First-principles data

Q: What does PET-OMat-S (machine-learned potential) give for Sc2Ni2Pb [Immm, no. 71]?
A: The bulk modulus B is 94 GPa.

Q: What does HISS give for TiCo3B [Pm-3m, no. 221]?
A: The bulk modulus B is 272 GPa.